DFT results

transition-state theory on r²SCAN+rVV10 run on single Mo adatom at an A step (with a square microfacet) of Ir(111) (remark: this method missed its lab check on barriers) finished: rate per path of hopping along the step's foot (25 °C) = 5.3e-09 s⁻¹, rate per path of hopping along the step's foot (100 °C) = 9.8e-05 s⁻¹, rate per path of hopping along the step's foot (250 °C) = 7.2 s⁻¹, rate per path of hopping along the step's foot (400 °C) = 3600 s⁻¹
transition-state theory on PBEsol run on lone rhodium adatom at an A step on Rh(111) whose edge has nickel in every second site (remark: the same calculation in r2SCAN+rVV10 missed its lab check on barriers; the added element's arrangement is assumed) finished: rate per path of hopping along the step's foot (25 °C) = 0.0046 s⁻¹, rate per path of hopping along the step's foot (100 °C) = 4.9 s⁻¹, rate per path of hopping along the step's foot (250 °C) = 14000 s⁻¹, rate per path of hopping along the step's foot (400 °C) = 1.2e+06 s⁻¹
transition-state theory on RPBE with r²SCAN+rVV10's prefactor run on a single Ir adatom at a B step (with a triangular microfacet) of Cu(111) (remark: the same calculation in r2SCAN+rVV10 missed its lab check on barriers; the adatom is metastable, as it's lower once it enters or rearranges the surface) finished: rate per path of hopping along the step's foot (25 °C) = 12000 s⁻¹, rate per path of hopping along the step's foot (100 °C) = 560000 s⁻¹, rate per path of hopping along the step's foot (250 °C) = 4.2e+07 s⁻¹, rate per path of hopping along the step's foot (400 °C) = 4.6e+08 s⁻¹